Calculated properties

When HfTaTeSSe₂ in C2/m, no. 12 is calculated with vdW-DF3-opt2 (remark: doubtful: it includes the strain energy of another functional's geometry), the E_mix (ref. HfTaS₂Se₂ and HfTaTe₂Se₂, both P2/m) is 10.55 meV atom⁻¹.

When Hf₂Ta₂Te₃SSe₄ in Cm, no. 8 is calculated with HSE06+D3(BJ) (remark: doubtful: it includes the strain energy of another functional's geometry), the E_mix (ref. HfTaS₂Se₂ and HfTaTe₂Se₂, both P2/m) is 6.324 meV atom⁻¹.